compound	symmetry	system	method	remark	result
CoPd₄Pt₄	Cm	-	OFR2	-	electronic DOS in a window of about ±0.4 eV centered on the Fermi energy 1.201 states/eV per atom; spin polarization near the Fermi level -15.80 %; highest spin magnetic moment among all atomic sites 2.170 μB
Sc₃C₂Sb	P6₃/mmc	neutral Sc-on-Sb antisite, 36-atom cell, chemical potentials of the pure elements	r2SCAN-L	doubtful: it includes the strain energy of another functional's geometry	E_form 1.0 eV
hcp ruthenium metal	-	Be on a lattice site, 1-in-36 replacement	DFT (r2SCAN)	-	energy of substitution 0.6 eV
MgLaAgSi2	I-4m2	-	DFT (PBEsol)	-	C33 129.5 GPa; C44 47.80 GPa; polycrystalline Poisson's ratio ν (Hill average) 0.270; longitudinal acoustic velocity (polycrystalline average) 5.170 km s⁻¹; shear sound speed (polycrystalline) 2.904 km s⁻¹; elastic Debye temperature θD 355.7 K
beta-lead monoxide	-	Hf atom occupying a Pb lattice site, 1-in-16 replacement	hybrid DFT (HSE06)	doubtful: it includes the strain energy of another functional's geometry	energy of substitution -2.9 eV
Ta₂NbCN₂	P3m1	-	r2SCAN+rVV10	-	electronic DOS in a window of about ±0.4 eV centered on the Fermi energy 0.405 states/eV per atom
SrLiCuO₂	P4̄m2	-	DFT (PBEsol)	-	mean atomic volume 14 Å3/atom
Mg₂Rh₅GaB₂	P4/mbm	Cd atom occupying a Ga lattice site, 1-in-4 replacement	DFT (PBEsol)	-	energy of substitution 1.9 eV